First-principles data

compound & symmetry & functional & computed band gap E_g [eV] \\
\hline
Bi2S2Se & R-3m & r²SCAN+D3(BJ) & 1.09 \\
MgBeZn2Te4 & P3m1 & HISS & 2.96 \\